HfZrTi2Te8 [P2/m], -2.25% uniaxial strain along [100], other dimensions held by r2SCAN+D3(BJ) => average nearest-neighbor distance 2.791 Å, shortest Zr nearest-neighbour distance 2.846 Å, maximum first-shell bond length around zirconium 2.873 Å
K2FeO2F4 [C2/m] by DFT-HSE06 (remark: doubtful: two programs disagree under PBEsol) => average nearest-neighbor distance 1.982 Å, lattice parameter a 9.559 Å, lattice parameter b 5.868 Å, lattice parameter c 4.653 Å, mean bond length between the Fe site and its 2 nearest neighbours 1.592 Å
LiAgNaTaTe4 [P222], on the lattice of LiAgCuTaTe4 by DFT-r2SCAN => average nearest-neighbor distance 2.675 Å, mean bond length between the Na site and its 4 nearest neighbours 2.801 Å
CrCo2 [Pnma], on the lattice of CrRh2 by DFT-PBEsol (remark: doubtful) => average nearest-neighbor distance 2.554 Å, mean bond length between the Co site and its 12 nearest neighbours 2.619 Å